Simulation summary

## Co5Pd2 in C2/m, (100) surface, 8.4 Å film
LDA results
calculated electronic band gap: 0.00 eV

## ordered Sc0.2In0.8N in I4/m, (100) face, film thickness 10.9 Å
HSE06 results
calculated electronic band gap: 0.58 eV

## rhombohedral FNdO in R-3m, (0001) face, film thickness 6.5 Å
HISS results
calculated electronic band gap: 6.06 eV

## MgOSc2 in R3m, (11-20) face, film thickness 6.4 Å
r2SCAN results
calculated electronic band gap: 0.00 eV

## CuLaZr in Cmcm, (100) face, film thickness 10.1 Å
HSE06 results
calculated electronic band gap: 0.00 eV

## F8Ni2Pt, (001) film, film thickness ~8 Å, plane indexed on the ordered lattice, H replacing the outermost F atoms
r2SCAN results
calculated electronic band gap: 2.17 eV

## Hf4N4Ta in I4/m, (100) face, film thickness 14.0 Å
HSE06 results
calculated electronic band gap: 0.00 eV

## Co5Cr2NiS8 in I-4m2
PBEsol results
calculated electronic band gap: 0.00 eV